r²SCAN gives cubic LaAg5 [No. 216] a D_calc of 9.170 g/cm³, a mean nearest-neighbor separation of 2.935 Å, an a-axis length of 7.890 Å and an average of the 16 shortest interatomic distances from the La site of 3.309 Å. BLYP predicts that trigonal TiCrSe2 [No. 162] (remark: doubtful) has a mean density of states in a window of roughly ±0.4 eV centred on EF of 0.696 states/eV per atom, a spin polarization near the Fermi level of -10.82 % and a maximum site-projected spin moment of 3.377 μ_B. SOGGA gives rhombohedral In4AlAsBi4 [No. 160] a formation energy of 0.1 eV/atom. MS2 gives CsRbS [F-43m] a theoretical smallest direct gap of 2.865 eV. LDA+U+SOC gives EuSb2O4I [P4/mmm] a theoretical bandgap energy of 0.5 eV. r²SCAN gives monoclinic ordered PbSi0.5Ge2.5 [No. 8] a theoretical bandgap energy of 0.0 eV. GGA-PBEsol predicts that orthorhombic PNSe [No. 24] has an electron effective mass of 0.63 mₑ. PET-OMat-S (machine-learned potential) predicts that tetragonal ordered InP0.8As0.2 [No. 82] (remark: without LO-TO splitting) has a highest-frequency Γ mode without LO–TO splitting of 319 1/cm. GGA-PBEsol gives tetragonal ordered Zn0.5Hg0.5Sn0.5Ge0.5P2 [No. 82] a bulk modulus B of 74 GPa. PET-OMAD-S+D3(BJ) (machine-learned potential) predicts that tetragonal PbSi4C5 [No. 82] has a formation energy of 0.1 eV/atom. HSE06 predicts that rhombohedral CaCu4P2 [No. 166] (-0.5% biaxial strain in the (0001) plane) has a wavenumber of the lowest-lying optical phonon at the Brillouin zone centre (negative if imaginary) of 90.80 1/cm. HSE06 predicts that monoclinic PdAuZn [No. 8] (-0.75% biaxial strain in the (001) plane) has a mean density of states in a window of roughly ±0.2 eV centred on EF of 0.189 states/eV per atom, a strain energy of 1.306 meV atom⁻¹ and a mean in-plane stress σ∥ (positive = tensile) of -1.737 GPa.